Simulation summary

copper oxide (Cu2O3) (R-3c) by r2SCAN meta-GGA -> electric field gradient (EFG) Vzz at copper nuclei -0.40 ×10²¹ V/m², Cu-site field-gradient asymmetry parameter 0.00, absolute value of eQV_zz/h at the copper nucleus 2.13 MHz, highest pure quadrupole resonance frequency of copper 1.06 MHz, electric field gradient (EFG) Vzz at oxygen nuclei -8.07 ×10²¹ V/m², O-site field-gradient asymmetry parameter 0.54
Ti6Ir2N (C2/m) by r2SCAN meta-GGA -> electric field gradient (EFG) Vzz at nitrogen nuclei 0.23 ×10²¹ V/m², N-site field-gradient asymmetry parameter 0.23, absolute value of eQV_zz/h at the nitrogen nucleus 0.115 MHz, highest pure quadrupole resonance frequency of nitrogen 0.093 MHz
thallium manganese titanium sulfide (TlMnTiS3) (Cmcm) by r2SCAN meta-GGA -> electric field gradient (EFG) Vzz at titanium nuclei 1.83 ×10²¹ V/m², Ti-site field-gradient asymmetry parameter 0.02, absolute value of eQV_zz/h at the titanium nucleus 10.9 MHz, highest pure quadrupole resonance frequency of titanium 2.34 MHz
Na2Mn2Fe(PO4)3 (C2) by r2SCAN+U -> electric field gradient (EFG) Vzz at iron nuclei -4.12 ×10²¹ V/m², Fe-site field-gradient asymmetry parameter 0.13
SrTa4S8 (C2/m) by r2SCAN meta-GGA -> electric field gradient (EFG) Vzz at strontium nuclei -8.85 ×10²¹ V/m², Sr-site field-gradient asymmetry parameter 0.35, absolute value of eQV_zz/h at the strontium nucleus 65.2 MHz, highest pure quadrupole resonance frequency of strontium 10.8 MHz
Ti4GeSi (P4/mcc) by r2SCAN meta-GGA -> electric field gradient (EFG) Vzz at titanium nuclei 1.25 ×10²¹ V/m², Ti-site field-gradient asymmetry parameter 0.83, absolute value of eQV_zz/h at the titanium nucleus 7.49 MHz, highest pure quadrupole resonance frequency of titanium 1.48 MHz, electric field gradient (EFG) Vzz at germanium nuclei 11.8 ×10²¹ V/m², Ge-site field-gradient asymmetry parameter 0.00
Zr-Ni-Zn compound ZrNi3Zn9 (C2/m) by r2SCAN meta-GGA -> electric field gradient (EFG) Vzz at zirconium nuclei 4.78 ×10²¹ V/m², Zr-site field-gradient asymmetry parameter 0.65, absolute value of eQV_zz/h at the zirconium nucleus 20.4 MHz, highest pure quadrupole resonance frequency of zirconium 5.71 MHz
Y-Ag-Zn compound Y2AgZn7 (P-4m2) by r2SCAN meta-GGA -> electric field gradient (EFG) Vzz at yttrium nuclei 3.52 ×10²¹ V/m², Y-site field-gradient asymmetry parameter 0.10, electric field gradient (EFG) Vzz at silver nuclei -5.25 ×10²¹ V/m², Ag-site field-gradient asymmetry parameter 0.00
CaScSb (I4/mmm) by r2SCAN+rVV10 -> electric field gradient (EFG) Vzz at calcium nuclei -1.44 ×10²¹ V/m², Ca-site field-gradient asymmetry parameter 0.00, absolute value of eQV_zz/h at the calcium nucleus 1.42 MHz, highest pure quadrupole resonance frequency of calcium 0.304 MHz, electric field gradient (EFG) Vzz at scandium nuclei -3.41 ×10²¹ V/m², Sc-site field-gradient asymmetry parameter 0.65
Y-Zn-In compound Y3ZnIn3 (C2/m) by r2SCAN meta-GGA -> electric field gradient (EFG) Vzz at zinc nuclei 3.17 ×10²¹ V/m², Zn-site field-gradient asymmetry parameter 0.23, absolute value of eQV_zz/h at the zinc nucleus 9.34 MHz, highest pure quadrupole resonance frequency of zinc 2.77 MHz
MoZn7 (Fm-3m) by r2SCAN meta-GGA -> electric field gradient (EFG) Vzz at molybdenum nuclei 0.00 ×10²¹ V/m²
hafnium molybdenum silicide (Hf9Mo4Si) (P63/mmc) by r2SCAN meta-GGA -> electric field gradient (EFG) Vzz at silicon nuclei -2.07 ×10²¹ V/m², Si-site field-gradient asymmetry parameter 0.00
strontium copper silver antimonide (SrCu2AgSb2) (P-3m1) by r2SCAN meta-GGA -> electric field gradient (EFG) Vzz at strontium nuclei -0.14 ×10²¹ V/m², Sr-site field-gradient asymmetry parameter 0.00, absolute value of eQV_zz/h at the strontium nucleus 1.04 MHz, highest pure quadrupole resonance frequency of strontium 0.173 MHz, electric field gradient (EFG) Vzz at copper nuclei 0.22 ×10²¹ V/m², Cu-site field-gradient asymmetry parameter 0.00
Sc-Mg-Pd-Ga compound ScMgPd2Ga2 (P-3m1) by r2SCAN meta-GGA -> electric field gradient (EFG) Vzz at scandium nuclei -1.27 ×10²¹ V/m², Sc-site field-gradient asymmetry parameter 0.00, absolute value of eQV_zz/h at the scandium nucleus 6.75 MHz, highest pure quadrupole resonance frequency of scandium 1.45 MHz, electric field gradient (EFG) Vzz at magnesium nuclei -0.43 ×10²¹ V/m², Mg-site field-gradient asymmetry parameter 0.00
Fe-Co compound FeCo3 (P-1) by r2SCAN meta-GGA -> electric field gradient (EFG) Vzz at iron nuclei 0.93 ×10²¹ V/m², Fe-site field-gradient asymmetry parameter 0.96
Fe2P3Se (Pm) by r2SCAN meta-GGA -> electric field gradient (EFG) Vzz at selenium nuclei -14.4 ×10²¹ V/m², Se-site field-gradient asymmetry parameter 0.05
scandium hafnium tantalum nitride (Sc3Hf2TaN6) (C2/m) by r2SCAN meta-GGA -> electric field gradient (EFG) Vzz at hafnium nuclei -1.15 ×10²¹ V/m², Hf-site field-gradient asymmetry parameter 0.30, absolute value of eQV_zz/h at the hafnium nucleus 93.3 MHz, highest pure quadrupole resonance frequency of hafnium 19.8 MHz, electric field gradient (EFG) Vzz at tantalum nuclei 1.51 ×10²¹ V/m², Ta-site field-gradient asymmetry parameter 0.86
Ba-Ag-Zn-Al compound Ba2AgZn2Al (Ibam) by r2SCAN meta-GGA -> electric field gradient (EFG) Vzz at zinc nuclei 2.24 ×10²¹ V/m², Zn-site field-gradient asymmetry parameter 0.51, absolute value of eQV_zz/h at the zinc nucleus 6.60 MHz, highest pure quadrupole resonance frequency of zinc 1.89 MHz, electric field gradient (EFG) Vzz at aluminum nuclei -2.36 ×10²¹ V/m², Al-site field-gradient asymmetry parameter 0.38
protactinium technetium oxide (PaTcO5) (C2/c) by r2SCAN meta-GGA -> electric field gradient (EFG) Vzz at technetium nuclei -1.86 ×10²¹ V/m², Tc-site field-gradient asymmetry parameter 0.89, absolute value of eQV_zz/h at the technetium nucleus 5.82 MHz, highest pure quadrupole resonance frequency of technetium 0.904 MHz
rubidium iridium fluoride (Rb4IrF10) (I4/m) by r2SCAN meta-GGA -> electric field gradient (EFG) Vzz at rubidium nuclei -4.21 ×10²¹ V/m², Rb-site field-gradient asymmetry parameter 0.96, absolute value of eQV_zz/h at the rubidium nucleus 13.6 MHz, highest pure quadrupole resonance frequency of rubidium 7.76 MHz
Ba-Au-Zn-Bi compound Ba2Au4Zn3Bi (P-4m2) by r2SCAN meta-GGA -> electric field gradient (EFG) Vzz at barium nuclei 1.15 ×10²¹ V/m², Ba-site field-gradient asymmetry parameter 0.39, absolute value of eQV_zz/h at the barium nucleus 6.55 MHz, highest pure quadrupole resonance frequency of barium 3.36 MHz, electric field gradient (EFG) Vzz at bismuth nuclei -29.7 ×10²¹ V/m², Bi-site field-gradient asymmetry parameter 0.00
strontium lanthanum indium selenide (Sr2LaInSe4) (P2/m) by r2SCAN+rVV10 -> electric field gradient (EFG) Vzz at lanthanum nuclei -6.61 ×10²¹ V/m², La-site field-gradient asymmetry parameter 0.26, absolute value of eQV_zz/h at the lanthanum nucleus 32.9 MHz, highest pure quadrupole resonance frequency of lanthanum 7.00 MHz, electric field gradient (EFG) Vzz at indium nuclei -0.69 ×10²¹ V/m², In-site field-gradient asymmetry parameter 0.84
yttrium scandium ruthenium oxide (YScRuO6) (P-31c) by r2SCAN meta-GGA -> electric field gradient (EFG) Vzz at ruthenium nuclei 5.44 ×10²¹ V/m², Ru-site field-gradient asymmetry parameter 0.00, absolute value of eQV_zz/h at the ruthenium nucleus 60.5 MHz, highest pure quadrupole resonance frequency of ruthenium 18.1 MHz, electric field gradient (EFG) Vzz at oxygen nuclei 4.72 ×10²¹ V/m², O-site field-gradient asymmetry parameter 0.46
magnesium gold indium selenide (Mg2AuInSe4) (I-42m) by r2SCAN+rVV10 -> electric field gradient (EFG) Vzz at magnesium nuclei 0.29 ×10²¹ V/m², Mg-site field-gradient asymmetry parameter 0.00, absolute value of eQV_zz/h at the magnesium nucleus 1.40 MHz, highest pure quadrupole resonance frequency of magnesium 0.420 MHz, electric field gradient (EFG) Vzz at indium nuclei -1.64 ×10²¹ V/m², In-site field-gradient asymmetry parameter 0.00